Computed values

We ran r²SCAN+rVV10 on CaHgO₂ in P6₃/mmc and found that its density is 6.68 g/cm³, its energy above competing phases is -90 meV/atom and its cohesive energy is 4.12 eV/atom. When LiZr2Te3 in P63/mmc is calculated with r²SCAN+rVV10, the formation energy is -1.1 eV/atom. We ran r2SCAN meta-GGA on PdPtAg in Imm2 and found that its magnetic moment is 0.0 μB/atom. When Cu: the Cu(111) surface with 2 Si and 2 H added, structure 1fb0e6 is calculated with r2SCAN meta-GGA, the energy from the start is -0.30 eV.